According to HSE, rhombohedral Pb4ZnSSe4 (space group R3m) has a calculated smallest direct gap of 1.837 eV. According to HSE, Al2BNP2 (space group Cm) (on the lattice of Ga2BNP2) has a calculated smallest direct gap of 1.143 eV. At the DD-r2SCANH level, orthorhombic ordered Sn0.5Si0.5O2 (space group Cmmm) (P = 15 GPa) shows a calculated smallest direct gap of 6.209 eV. According to GGA-PBEsol, tetragonal Be2CuAlTe4 (space group I-42m) (P = 3 GPa) has a calculated smallest direct gap of 1.520 eV. At the ωB97X level, Cu2CdGeTe4 (space group I-42m) (+1.6% uniaxial strain along [001]) shows a calculated smallest direct gap of 4.668 eV. At the HSE level, rhombohedral CdZn3Se2Te2 (space group R3m) (+2.25% axial strain in the [11-20] direction) shows a calculated smallest direct gap of 0.838 eV, an energy relative to the unstrained cell of 2.472 meV/atom and a uniaxial stress, positive in tension of 1.267 GPa. According to HSE12s, orthorhombic Sc6AlN7 (space group Immm) has a calculated smallest direct gap of 1.606 eV, a hole mass (harmonic mean over directions) of 0.377 m_e, a shear modulus (Hill average) of 175.3 GPa, a Young's modulus (Hill average) of 419.1 GPa, a Poisson's ratio (Hill average) of 0.195 and a longitudinal speed of sound in a polycrystal of 10.35 km/s. According to HSE, monoclinic In2Al3GaAs4P2 (space group Cm) (P = 4 GPa) has a calculated smallest direct gap of 1.561 eV. At the HSE12 level, monoclinic lutetium sesquiselenide (space group C2/c) shows a calculated smallest direct gap of 2.516 eV and an energy relative to the R-3c structure of 1.86 meV/atom. According to GW (G0W0 from r2SCAN), cubic Cs2RbGaF6 (space group Fm-3m) has a calculated smallest direct gap of 10.10 eV. According to GGA-PBEsol, Na3TaSe4 (space group I-42m) (at 1.5 GPa) has a calculated smallest direct gap of 2.519 eV. At the rVV10 level, Hf2PtSSe5 (space group P3m1) shows a calculated smallest direct gap of 0.978 eV.